Simulation summary

formula	space group	system	method	remark	result
orthorhombic strontium bismuth tantalum oxide	Cmc2$_1$	copper at the bismuth position	HSE06	a charge may not be stable; this method missed its lab check on levels	300 K emission peak width (FWHM) for capture of a CBM electron by the 0 charge state 0.73 eV
4H-SiC (space group P6₃mc) in which Ti replaces 6.25% of the C atoms (3.0×10²¹ cm⁻³)	-	charge-neutral periodic doping, quasicubic site bonded to 4 silicon atoms, cell fixed to the undoped r2SCAN lattice, dopant site symmetry m, no spin-orbit interaction	LAK on r²SCAN geometries	not checked against measurements; the structure may be peculiar to so small a cell	computed mean energy of the second-lowest Ti d level in the gap (above the valence band edge) 2.10 eV; computed bottom of the second-lowest Ti d level in the gap (above the valence band edge) 1.65 eV; computed top of the second-lowest Ti d level in the gap (above the valence band edge) 2.74 eV; filling of the second-lowest Ti d level in the gap 100 %; share on Ti of the second-lowest Ti d level in the gap 51 %